{"compound": "fluorite-type CoSi2", "space_group": "No. 225", "system": "-1% biaxial strain in the (001) plane", "method": "PET-OMAD-S (machine-learned potential)", "strain-induced change in total energy [meV/atom]": 2.157, "average in-plane stress (σ_xx + σ_yy)/2 (tensile > 0) [GPa]": -2.754}
{"compound": "Cu2ScAlSe4", "space_group": "No. 121", "system": "+0.5% biaxial strain in the (001) plane", "method": "PBEsol", "strain-induced change in total energy [meV/atom]": 0.238, "average in-plane stress (σ_xx + σ_yy)/2 (tensile > 0) [GPa]": 0.340}
{"compound": "Sr2Ca2SbBiO", "space_group": "No. 107", "system": "-1% uniaxial strain along [001]", "method": "PBEsol", "strain-induced change in total energy [meV/atom]": 0.652, "uniaxial normal stress (compression negative) [GPa]": -0.774}
{"compound": "Ba3As2P4N8O6", "space_group": "No. 2", "system": "+2.4% uniaxial strain along [001]", "method": "PBEsol", "strain-induced change in total energy [meV/atom]": 3.497, "uniaxial normal stress (compression negative) [GPa]": 3.442}
{"compound": "chalcopyrite CuBSe2", "space_group": "I-42d", "system": "-1.5% uniaxial strain along [001]", "method": "PBEsol", "strain-induced change in total energy [meV/atom]": 1.011, "uniaxial normal stress (compression negative) [GPa]": -1.261}
{"compound": "Cd2Zn2S3Se", "space_group": "No. 35", "system": "+1.2% uniaxial strain along [010]", "method": "BEEF-vdW", "strain-induced change in total energy [meV/atom]": 0.548, "uniaxial normal stress (compression negative) [GPa]": 0.696}
{"compound": "W3Te4", "space_group": "No. 176", "system": "-1.5% uniaxial strain along [1-100]", "method": "PET-OMat-S (machine-learned potential)", "strain-induced change in total energy [meV/atom]": 1.811, "uniaxial normal stress (compression negative) [GPa]": -1.566}
{"compound": "In3Al2PSb4", "space_group": "No. 160", "system": "+3% biaxial strain in the (0001) plane", "method": "GAM", "strain-induced change in total energy [meV/atom]": 14.72, "average in-plane stress (σ_xx + σ_yy)/2 (tensile > 0) [GPa]": 2.317}
{"compound": "Zn3S2Te", "space_group": "No. 156", "system": "-1% biaxial strain in the (0001) plane", "method": "r²SCAN", "strain-induced change in total energy [meV/atom]": 2.059, "average in-plane stress (σ_xx + σ_yy)/2 (tensile > 0) [GPa]": -1.410}
{"compound": "ZnCN2", "space_group": "No. 166", "system": "-2.4% biaxial strain in the (11-20) plane", "method": "PBEsol", "strain-induced change in total energy [meV/atom]": 12.07, "average in-plane stress (σ_xx + σ_yy)/2 (tensile > 0) [GPa]": -7.326}
{"compound": "ZnPbSn2P3Sb", "space_group": "No. 1", "system": "+1% biaxial strain in the (100) plane", "method": "PET-OMAD-S (machine-learned potential)", "strain-induced change in total energy [meV/atom]": 0.328, "average in-plane stress (σ_xx + σ_yy)/2 (tensile > 0) [GPa]": 0.220}
{"compound": "CsRb3TeHI", "space_group": "No. 44", "system": "+3% shear strain between [100] and [010]", "method": "PBEsol+D3", "strain-induced change in total energy [meV/atom]": 0.762, "shear stress τ [GPa]": 0.200}